First-principles data

| Compound | Theory | Remark | Density [g/cm³] | Young's modulus [GPa] | Mean coordination of the cations | Mean bond length [Å] | Formation energy [eV/atom] |
|---|---|---|---|---|---|---|---|
| amorphous Ta55Ge25Si14Nb6 oxide | r2SCAN+rVV10 | a learned potential made the glass | 5.729 | 78.181 | 5.017 | 1.871 | -2.698 |